First-principles data

With DFT (r2SCAN), we obtain for Ca2Mn2C2N in C2/m a Mn quadrupolar coupling magnitude of 32.4 MHz, a highest NQR transition frequency for Mn of 9.53 MHz, a zz component of the C electric-field-gradient tensor in its principal axis system of -1.24 ×10²¹ V/m², a carbon electric field gradient (EFG) asymmetry parameter of 0.93, a zz component of the N electric-field-gradient tensor in its principal axis system of -1.10 ×10²¹ V/m² and a nitrogen electric field gradient (EFG) asymmetry parameter of 0.69.

Calculations on C$_{12}$H$_{8}$ClNO$_{2}$S$_{2}$ in P$\bar{1}$, #2 with r2SCAN+rVV10 yield a Cl quadrupolar coupling magnitude of 67.8 MHz and a highest NQR transition frequency for Cl of 34.0 MHz.